DFT results

We ran r2SCAN+rVV10 with HSE06 band edges on the trigonal TiS2(0001)/trigonal Mg4Ta2O9(0001) interface and found that its valence band offset (TiS2 relative to Mg4Ta2O9) is 0.71 eV and its conduction band offset (TiS2 relative to Mg4Ta2O9) is -4.56 eV.
We ran r2SCAN+rVV10 on the hexagonal Ti2AlC(0001)/tetragonal LaOCl(001) interface and found that its shortest nearest-neighbour distance across the interface is 2.45 Å and its interface dipole (ID) is 1.38 eV.
When a Ti3AlC2/GaN(000-1) Schottky contact is calculated with r2SCAN with HSE06 band edges (remark: this method failed its lab check), the Ec − EF at the interface is 0.62 eV and the EF − Ev at the interface is 2.53 eV.
When the a-B0.5Sc0.5O0.91N0.39–GaN interface is calculated with DFT (r2SCAN) (remark: a learned potential made the glass), the gate insulator density ρ_ins is 2.723 g/cm^3 and the relative permittivity of the insulating film at optical frequencies is 3.532.
When monolayer h-BN on Ta2Se is calculated with r2SCAN+rVV10, the unrelaxed work of separation W_sep is 0.309 J m⁻², the vertical separation dz at the interface is 3.371 Å, the work function Φ of the contact is 3.761 eV and the ΔE_vac on adding the sheet is -0.113 eV.
When the cubic Ba3SnO(100)/tetragonal CaMoO4(001) interface is calculated with r2SCAN+rVV10 (remark: this method failed a lab check: work of separation), the interface separation energy is 1.46 J m⁻².
When a Pb/GaN(000-1) Schottky contact is calculated with DFT (r2SCAN), the interfacial energy γ is 1.38 J m⁻².
When Cmcm NiB(010) on F-43m CdS(100) is calculated with r2SCAN+rVV10 (remark: this method failed a lab check: work of separation), the interface separation energy is 1.50 J m⁻².
We ran DFT (r2SCAN) on a TiRh3/Si(001) Schottky contact and found that its interfacial energy γ is -0.89 J m⁻².
We ran r2SCAN+rVV10 with HSE06 band edges on F-43m GaN(110) on Ibam Ba2ZnAs2(010) and found that its valence band offset (GaN relative to Ba2ZnAs2) is -1.91 eV and its conduction band offset (GaN relative to Ba2ZnAs2) is -0.03 eV.
When P-6m2 MoC(10-10) on Fmmm Cs2P3(100) is calculated with r2SCAN+rVV10 with HSE06 band edges (remark: this method failed a lab check: a barrier's change between two metals on one substrate), the Ec − EF at the interface is 0.61 eV and the EF − Ev at the interface is 0.78 eV.
When a ZrGa2/AlGaSb2(110) Schottky contact is calculated with DFT (r2SCAN), the interfacial energy γ is 1.00 J m⁻².
We ran DFT (r2SCAN) on a Mo3Ga/c-BN(001) Schottky contact and found that its interfacial energy γ is 4.25 J m⁻².
We ran r2SCAN with HSE06 band edges on a Mg/AlAs(001) Schottky contact (remark: this method failed a lab check: a barrier's change between two contacts on one III–V crystal; this method failed a lab check: a barrier's change between two nitrides or other such compounds on Si or Ge) and found that its Ec − EF at the interface is 0.76 eV and its EF − Ev at the interface is 1.23 eV.
When P63/mmc Zr(0001) on Pmc21 InGaN2(010) [wurtzite (10-10)] is calculated with r2SCAN+rVV10, the shortest nearest-neighbour distance across the interface is 2.03 Å and the interface dipole (ID) is 0.02 eV.
We ran r2SCAN+rVV10 on Fm-3m Cu(100) on I-43m Li3NbO4(100) (remark: this method failed a lab check: work of separation) and found that its interface separation energy is 0.69 J m⁻².
We ran r2SCAN+rVV10 on the cubic ScAl3(100)/trigonal Mg3Sb2(10-11) interface (remark: this method failed a lab check: work of separation) and found that its interface separation energy is 0.95 J m⁻².
We ran r2SCAN+rVV10 with HSE06 band edges on the tetragonal ZnGeP2(110)/tetragonal ZnGeAs2(110) interface (remark: not checked against measurements) and found that its valence band offset (ZnGeP2 relative to ZnGeAs2) is -0.51 eV and its conduction band offset (ZnGeP2 relative to ZnGeAs2) is 0.33 eV.
When the HfO2(210) [Pca2_1]/cubic Pt(111) interface is calculated with r2SCAN+rVV10 (remark: an idealized interface; this method failed its lab check), the inverse interface capacitance (electronic response only) is 0.9 m²/F and the clamped-ion equivalent oxide thickness change ΔEOT is 0.3 Å.
When a Cd/diamond(111) Schottky contact is calculated with DFT (r2SCAN), the interfacial energy γ is 4.00 J m⁻².
When the cubic Rh2P(110)/orthorhombic CaZrO3(100) interface is calculated with r2SCAN+rVV10, the shortest nearest-neighbour distance across the interface is 2.04 Å and the interface dipole (ID) is 0.65 eV.
We ran r2SCAN+rVV10 with HSE06 band edges on P-421m BaTe3(001) on Fd-3m Co3O4(100) and found that its valence band offset (BaTe3 relative to Co3O4) is 0.67 eV and its conduction band offset (BaTe3 relative to Co3O4) is -1.15 eV.
We ran r2SCAN+rVV10 on Pm-3m YbPd(110) on P21/m Ta2Se3(10-1) and found that its interface separation energy is 1.52 J m⁻², its shortest nearest-neighbour distance across the interface is 2.78 Å and its Φ(YbPd) − Φ(Ta2Se3) is -1.30 eV.
When Pnma Co2Si(101) on R-3m GeSb2Te4(0001) is calculated with r2SCAN+rVV10 (remark: this method failed a lab check: work of separation), the interface separation energy is 1.81 J m⁻².